| Crystal | Space group | System | Method | Remark | Result |
|---|---|---|---|---|---|
| CsCdP3O9 | #62 | point defect H_i, growth conditions most conducive to defect formation | r2SCAN with HSE06 band edges | - | formation energy (EF = Eg/2) 1.20 eV |
| HfSiO4 (hafnium orthosilicate) | #141 | interstitial Au diffusion, zircon-type, q = +1 | HSE06 | - | barrier to migration in the [0 0 1] direction 0.15 eV |
| SrCuTeF | #129 | point defect Cu_Sr, growth conditions most conducive to defect formation | r2SCAN with HSE06 band edges | further charges may be stable | E_form at the VBM (q = -1) 1.55 eV; E_form at the VBM (q = -3) 6.21 eV |
| KNa2O(OH) | #107 | - | r2SCAN with HSE06 band edges | only lower bounds | p-type limit of EF − EV 0.52 eV; n-type doping limit below the CBM 0.72 eV |
| Rb2MnCl4 | I4/mmm | (110) surface, ending in half a plane of Cl over Rb2MnCl2 | r2SCAN+U+rVV10 | - | energy of occupied surface states above the valence band maximum 0.27 eV; directionally averaged tensile surface stress 0.2 N/m |
| Zr5FeSb3 (0001) | #193 | outermost layer ZrFe (out of Zr2Fe), subsurface Zr3Sb3 and, on the other side, outermost layer Zr (out of Zr2Fe), subsurface Zr3Sb3, Zr2Fe and Zr3Sb3 | r²SCAN | - | mean surface energy γ 1.43 J m⁻²; mean tensile surface stress averaged over in-plane directions 2.0 N/m |
| Sb2S3 | C2/m | S migration by the interstitial mechanism, path: the easiest | r2SCAN+rVV10 on a learned potential's paths | - | migration barrier 0.62 eV |
| Al2SiO5 | #58 | point defect Er_Al, 4e site at (0, 0, 0.24), most favorable growth conditions for the defect | r2SCAN with HSE06 band edges | - | E_form at the VBM (q = 0) 2.14 eV |
| monoclinic zirconium oxide | - | nearest-neighbor Ca_Zr–Ga_Zr pair | HSE06 | the host may rearrange around Ca_Zr–Ga_Zr(+1); a lower state of Ca_Zr–Ga_Zr(+1) may be missing; the host may rearrange around Ca_Zr(0); the host may rearrange around Ga_Zr(+2) | Eb for Fermi level at the host's own trapped hole's level (energy released on pairing) 1.12 eV |
| ordered Hf0.5Zr0.5O2 | #7 | nearest-neighbor Vac_O–Vac_Zr pair, ordered alloy phase | r²SCAN | - | trap level Et − Ev (2−/3−) 4.17 eV; trap level Et − Ev (3−/4−) 4.56 eV |
| FeTi2O2(PO4)2 | #14 | point defect Vac_Fe^0, Fe-rich limit | r2SCAN+U | - | total moment difference (final − initial) -2 Bohr magnetons |
| GdTi0.75Ga0.25O3 | #62 | random substitutional alloy | r2SCAN+U | - | E_mix 3.4 meV atom⁻¹; regular-solution coefficient of the mixing energy 0.090 eV per shared site; total spin moment per atom 1.25 μ_B/atom; mass per unit volume 7.33 g/cc; relative volume of mixing ΔV_mix/V_Vegard 0.1 % |